Calculated properties

amorphous InGaZnO4 of low density (4.75 g/cm³), Zn atom (bonded to 5 O; 2.43 Å from the defect) at interstitial H (charge +1; as a hydroxyl; nearest metals Zn at 2.3 Å, Zn at 2.4 Å, In at 2.6 Å, Zn at 2.7 Å and Ga at 2.9 Å) / r²SCAN (remark: not checked against measurements; a learned potential made the glass; without the cell's charged background, about 0.2 eV higher per unit of positive charge; with the core hole its sign may differ) / Zn 1s binding energy shift in the initial-state approximation, relative to the Zn mean in the pristine film -0.16 eV / initial-state Zn 1s core-level binding energy shift relative to the same atom in the defect-free structure 0.27 eV